DFT results

Task: estimate the r2SCAN+rVV10 result for Ti2PTe2 (#165).
Answer: interlayer slip barrier per unit area 0.32 meV/Å² and sliding barrier ΔE_slide (larger value if there are two inequivalent gaps) 0.32 meV/Å²

Task: estimate the vdW-DF-cx result for germanium(IV) sulfide (#165).
Answer: interlayer slip barrier per unit area 0.30 meV/Å² and sliding barrier ΔE_slide (larger value if there are two inequivalent gaps) 0.30 meV/Å²